Q: What does RPBE//rev-vdW-DF2 give for the cyclic adsorbate cyclo[CH(O)CHCHCHCH] on a Ru(0001) slab (remark: the same calculation in rev-vdW-DF2 missed its lab check)?
A: The reaction energy to form it from the gases H2O, CH4 and H2 is 6.70 eV.

Q: What does r2SCAN+rVV10//rev-vdW-DF2 give for CHC(O)CHO on Cu(111) (remark: the same calculation in rev-vdW-DF2 missed its lab check)?
A: The reaction energy to form it from the gases CH4, H2O and H2 is 5.81 eV.

Task: estimate the rev-vdW-DF2 result for Al(N(CH3)2)2 adsorbed on Al-terminated θ-CuAl2(001) precovered with 13.7 O per nm² (1.46 nm² surface supercell) (remark: this method missed its lab check on clean surfaces; the surface itself rearranges; the layer rearranges into a higher form than its reference, and a lower one may exist; the layer has a lower arrangement that the search missed; may include a further rebuilding of the surface).
Answer: E_f (vs. Al(s), CH4(g), NH3(g), H2(g)) -0.43 eV and weakening of adsorption relative to the clean surface (positive if weaker) -1.92 eV

Q: What does DD-PBE0 give for fluorine incorporated in place of oxygen in an amorphous oxide of In, Ga and Zn in the atomic ratio 4:2:3 (O position with an original first shell of Ga at 1.83 Å, Zn at 2.03 Å and In at 2.18 Å, EC − EF = 0, w.r.t. ½F2 and ½O2) (remark: a learned potential made the glass; not checked against measurements; one site in one model)?
A: The formation energy at charge +1 is -0.76 eV and the formation energy at charge -1 is 0.73 eV.

Task: estimate the optB88-vdW//rev-vdW-DF2 result for CH3N* on tetragonal MoSi2(110) (Mo/Si termination) (remark: the same calculation in rev-vdW-DF2 missed its lab check).
Answer: reaction energy to form it from the gases CH4, NH3 and H2 -0.18 eV

Task: estimate the HSE06 (relaxed in HSE06) result for F on O's site in amorphous In-Zn oxide (In:Zn = 1:1) (at an O site originally bonded to Zn at 1.97 Å, Zn at 1.98 Å, Zn at 2.02 Å, In at 2.21 Å, Fermi level at the conduction band minimum, against ½F2 and ½O2) (remark: a learned potential made the glass; not checked against measurements; one site in one model).
Answer: formation energy at charge +1 -1.55 eV

Q: What does DFT-HSE06 give for V_N defect in the interface region of SiO2 on GaN(1-100) (3.4 Å into the GaN from interface 2, at a site bonded to 4 Ga, Fermi level at the VBM of GaN, against N2 molecules) (remark: one site in one model; not checked against measurements)?
A: The formation energy of the defect with charge q = +3 is 0.01 eV, the formation energy of the defect with charge q = +2 is 0.64 eV, the formation energy of the defect with charge q = +1 is 1.13 eV, the formation energy of the defect with charge q = 0 is 4.07 eV and the formation energy of the defect with charge q = -1 is 7.15 eV.

Q: What does HISS give for interstitial F in amorphous InGaZnO4 of low density (5.53 g/cm³) (at a site where it rests at charge -1 as a fluoride ion, with F bonded to Ga at 2.00 Å, In at 2.20 Å, Fermi level at the conduction band minimum, against ½F2) (remark: a learned potential made the glass; not checked against measurements; one site in one model)?
A: The formation energy at charge -1 is -3.58 eV.

Task: estimate the DFT-HSE06 result for N on O's site in amorphous In-Ga-Zn oxide (In:Ga:Zn = 2:1:2) (at an O site originally bonded to Zn at 1.98 Å, In at 2.08 Å, In at 2.09 Å, Fermi level at the conduction band minimum, against ½N2 and ½O2) (remark: a learned potential made the glass; not checked against measurements, and a related check on crystals missed; a single hole may be bound too weakly; one site in one model).
Answer: formation energy at charge 0 4.50 eV

Q: What does HSE06 (relaxed in HSE06) give for molecular N2 at an interstitial site in a-In-Ga-O (In:Ga atomic ratio 1:2) (averaged over sites adjacent to voids, EF at the CBM, relative to N2 gas) (remark: a learned potential made the glass; not checked against measurements; without dispersion)?
A: The formation energy at charge 0 is 1.89 eV.

Task: estimate the optB88-vdW//rev-vdW-DF2 result for Ni(CH2CHCH2)(CH2CHCH) adsorbed on Ni-terminated δ-Ni2Si(100) (axes b < a < c) (remark: the same calculation in rev-vdW-DF2 missed its lab check).
Answer: formation energy (reference species: Ni(s), CH4(g), H2(g)) 4.92 eV

Q: What does RPBE//rev-vdW-DF2 give for tmm adsorbed on Ru/Si-terminated CsCl-type RuSi(110) (tmm: trimethylenemethane) (remark: the same calculation in rev-vdW-DF2 missed its lab check)?
A: The ΔE_form (ref. CH4(g) and H2(g)) is 4.97 eV.

Task: estimate the RPBE//rev-vdW-DF2 result for SiHOC(CH3)(CHC(CH3)(O))/Mo(110) (remark: the same calculation in rev-vdW-DF2 missed its lab check).
Answer: formation energy referenced to gas-phase CH4, H2O, SiH4 and H2 4.55 eV

Task: estimate the HISS result for holes self-trapped as a peroxide in the +2 charge state in amorphous indium gallium oxide (In:Ga atomic ratio 1:5) (at most a few Å from an O site at E_VBM, starting coordination 3 × Ga (r = 1.84, 1.89, 1.95 Å), μe at the CBM, vs. the perfect film) (remark: a learned potential made the glass; not checked against measurements, and a related check on crystals missed; one site in one model).
Answer: formation energy at charge +2 4.82 eV

Task: estimate the DFT-r2SCAN result for F_i defect in amorphous In-Ga oxide, cation ratio In:Ga = 1:1 (site where it relaxes to a fluoride ion in charge state -1, F coordinated to two In atoms at 2.16 and 2.18 Å, EF at the CBM, relative to ½F2) (remark: a learned potential made the glass; not checked against measurements; one site in one model; includes a lasting rearrangement of the glass).
Answer: formation energy at charge -1 -3.28 eV

Q: What does DFT-HSE06 give for an O vacancy near the interface of HfO2/SiO2 on the Si(001) substrate (2.6 Å into the amorphous SiO2 from interface 4, the lower (001) face of Si against SiO2, at a site bonded to 2 Si, Fermi level at the VBM of Si, against O2 molecules) (remark: one site in one model; includes a wider rearrangement of the stack; not converged with the cell's size; not checked against measurements)?
A: The formation energy of the defect with charge q = 0 is 5.46 eV.

Task: estimate the RPBE on r2SCAN geometries result for niobium vacancy in amorphous NbN (site-averaged) (remark: not checked against measurements; a learned potential made the glass; sites were chosen for an easy hop of the host's atom).
Answer: vacancy formation energy relative to bulk Nb 1.00 eV

Task: estimate the RPBE//rev-vdW-DF2 result for SiCl adsorbed on the (10-12) facet of TaSi2 with Si as the terminating layer (remark: the same calculation in rev-vdW-DF2 missed its lab check).
Answer: reaction energy to form it from the gases SiH4, HCl and H2 -1.06 eV

Task: estimate the optB88-vdW//rev-vdW-DF2 result for atomic O adsorbed on Ir(111) precovered with 1.2 (MeCp) per nm² (1.61 nm² cell) (remark: the same calculation in rev-vdW-DF2 missed its lab check on clean surfaces).
Answer: ΔE_form (ref. H2O(g) and H2(g)) 0.39 eV

Q: What does RPBE//rev-vdW-DF2 give for the SiH3SiH2 adsorbate on Rh(111) precovered with acetylacetonate (acac) at an areal density of 1.9 nm⁻² (1.57 nm² cell, acac: acetylacetonate) (remark: the same calculation in rev-vdW-DF2 missed its lab check on clean surfaces; a bond is so stretched that an adsorbate may be little more than its pieces; an adsorbed state may be short-lived)?
A: The ΔE_form (ref. SiH4(g) and H2(g)) is -2.47 eV.

Task: estimate the rev-vdW-DF2 result for surface-bound Al(N(CH3)2)Cl on the aluminum/iridium-terminated (110) facet of IrAl (remark: this method missed its lab check).
Answer: formation energy (reference states: Al(s), CH4(g), NH3(g), HCl(g), H2(g)) -2.08 eV

Task: estimate the HISS result for nitrogen incorporated in place of oxygen in an amorphous In-Ga-O network (In-to-Ga ratio of 3 to 1) (relative to half a molecule each of N2 and O2, electron chemical potential at the CBM, O site with original nearest neighbours Ga at 1.84, 1.98 Å and In at 2.24, 2.43 Å) (remark: a learned potential made the glass; not checked against measurements, and a related check on crystals missed; one site in one model).
Answer: formation energy at charge +1 5.27 eV and formation energy at charge -1 3.89 eV

Task: estimate the HISS result for H_i defect in amorphous Ga-Zn oxide, cation ratio Ga:Zn = 1:1 (site-averaged, EF at the CBM, relative to ½H2) (remark: a learned potential made the glass; not checked against measurements).
Answer: formation energy at charge +1 0.24 eV and energy of formation at charge -1, taking only the hydride form for charge -1 0.23 eV

Q: What does DFT-r2SCAN give for interstitial H near the interface of monoclinic HfO2(001) on amorphous SiO2 (0.9 Å into the amorphous SiO2 from interface 1, bonded to 1 O at charge +1, bonded to 1 Si at charge -1, Fermi level at the VBM of monoclinic HfO2, against H2 molecules) (remark: one site in one model; the H stays a proton, with its electrons on the stack's own atoms; not checked against measurements)?
A: The formation energy of the defect with charge q = 0 is 2.13 eV.

Q: What does DFT-r2SCAN give for fluorine incorporated in place of oxygen in an amorphous oxide of In, Ga and Zn in the atomic ratio 3:2:1 (where the host O had bonds of 2.01 Å to Zn and 2.04 and 2.10 Å to In, Fermi level at the bottom of the conduction band, with respect to 1/2 F2 and 1/2 O2) (remark: a learned potential made the glass; not checked against measurements; one site in one model)?
A: The formation energy at charge +1 is -1.73 eV.

Task: estimate the rev-vdW-DF2 result for N(CH3)2 adsorbed on the (111) facet of CoSi2 with Si as the terminating layer (remark: this method missed its lab check).
Answer: reaction energy to form it from the gases CH4, NH3 and H2 0.95 eV

Q: What does optB88-vdW//rev-vdW-DF2 give for the CH adsorbate on a Si/Ti-terminated (131) slab of C54-type TiSi2 (bulk axes a < b < c) (remark: the same calculation in rev-vdW-DF2 missed its lab check)?
A: The ΔE_form (ref. CH4(g) and H2(g)) is 0.72 eV.

Task: estimate the DFT-HSE06 result for missing O atom near the interface of a SiO2 film on Si(110) (in a-SiO2 0.6 Å from interface 2, at a site bound to 2 Si, Fermi energy at the Si valence-band edge, against the isolated O2 molecule) (remark: one site in one model; not converged with the cell's size; not checked against measurements).
Answer: formation energy of the defect with charge q = +2 7.01 eV

Q: What does r2SCAN+rVV10//rev-vdW-DF2 give for Ni(acac) adsorbed on Si-terminated NiSi2(111) (acac: acetylacetonate) (remark: the same calculation in rev-vdW-DF2 missed its lab check)?
A: The E_f (vs. Ni(s), CH4(g), H2O(g), H2(g)) is 4.14 eV.

Task: estimate the r2SCAN+rVV10//rev-vdW-DF2 result for CHC on Ni/Si-terminated NiSi(111) (remark: the same calculation in rev-vdW-DF2 missed its lab check).
Answer: ΔE_form (ref. CH4(g) and H2(g)) 3.21 eV

Task: estimate the optB88-vdW//rev-vdW-DF2 result for Ni(cyclo[C(CHCH3)CHCHCHCH])* on Ni(111) (remark: the same calculation in rev-vdW-DF2 missed its lab check).
Answer: formation energy (reference species: Ni(s), CH4(g), H2(g)) 6.63 eV

Q: What does HISS give for oxygen interstitial (O_i) in amorphous Ga2O3 (site-averaged, EF at the CBM, relative to ½O2) (remark: a learned potential made the glass; not checked against measurements, and a related check on crystals missed)?
A: The formation energy at charge 0 is 1.02 eV and the formation energy at charge -2 is -3.18 eV.